triclinic RbCrCl3 in P-1 was studied in r2SCAN+U+rVV10 shifted to the HSE06 gap, where its onset of direct absorption at 1 per μm equals 3.38 eV, its calculated onset above band gap equals 0.06 eV, its onset of direct absorption at 10 per μm equals 5.96 eV, its direct absorption at 589 nm equals 0.00 per μm and its efficiency of an ideal solar cell 0.5 μm thick by direct absorption equals 0.8 %.

orthorhombic RbLuZnO3 in Cmcm was studied in r2SCAN shifted to the HSE06 gap, where its onset of direct absorption at 1 per μm equals 4.46 eV, its calculated onset above band gap equals 0.12 eV, its onset of direct absorption at 10 per μm equals 5.59 eV, its direct absorption at 589 nm equals 0.00 per μm and its efficiency of an ideal solar cell 0.5 μm thick by direct absorption equals 0.0 %.

orthorhombic ordered SrTe0.5Se2.5 in P21212 was studied in r2SCAN+rVV10, where its field gradient Vzz (Te) equals 11.5 ×10²¹ V/m² and its field gradient's asymmetry (Te) equals 0.37.

Within DFT (r2SCAN), orthorhombic Ru2Rh in Cmcm is found to have a field gradient Vzz (Rh) of 0.68 ×10²¹ V/m² and a field gradient's asymmetry (Rh) of 0.55.

Within r2SCAN+rVV10, K2NbBr2Cl4 in C2/m is found to have an effective density of valence states at 300 K of 3.1e+19 per cm³, a distance to the next valence band of its spin of 2.48 eV and a distance to the valence top of the other spin of 2.28 eV.

hexagonal CaLaPd2Pt6B2 in P6/mmm was studied in DFT (r2SCAN), where its shear modulus equals 70.3 GPa, its Young's modulus equals 186 GPa, its Poisson ratio equals 0.32, its density equals 13.4 g/cm³, its hydrostatic bulk modulus equals 176 GPa and its universal anisotropy index equals 0.34.

tetragonal LaCoAl6 in P4/mmm was studied in DFT (r2SCAN), where its states at the Fermi level per eV per atom of its element (La 5d) equals 0.42, its states at the Fermi level per eV per atom of its element (La 4f) equals 0.10, its states at the Fermi level per eV per atom of its element (Co 3d) equals 0.74 and its states at the Fermi level per eV per atom of its element (Al 3p) equals 0.27.

tetragonal RuPdAl2 in P4/mmm was studied in DFT (r2SCAN), where its resistivity times mean free path along worst axis equals 24.4 ×10⁻¹⁶ Ω m².